Calculated properties

We ran GGA-PBE on YReRu₂Si₂ (yttrium rhenium ruthenium silicide) (space group No. 65) (uniaxially strained by -1% along [100]) and found that its longest Re–neighbour distance in the first coordination sphere is 2.714 Å and its average transverse strain is 0.240 %.
When ReMoS₂Te₂ (space group No. 6) (under an applied pressure of 4 GPa) is calculated with PBE+D3(BJ), the longest Re–neighbour distance in the first coordination sphere is 2.823 Å and the dilatation ΔV/V is -6.254 %.
We ran r²SCAN on Re₃B (rhenium boride) (space group No. 63) (under an applied pressure of 20 GPa) and found that its longest Re–neighbour distance in the first coordination sphere is 2.213 Å and its dilatation ΔV/V is -4.455 %.
When NbW₂ReS₈ (niobium tungsten rhenium sulfide) (space group No. 25) is calculated with rev-vdW-DF2, the longest Re–neighbour distance in the first coordination sphere is 2.404 Å.
When WRe₃B₈ (tungsten rhenium boride) (space group No. 44) is calculated with GGA-PBEsol, the longest Re–neighbour distance in the first coordination sphere is 2.283 Å.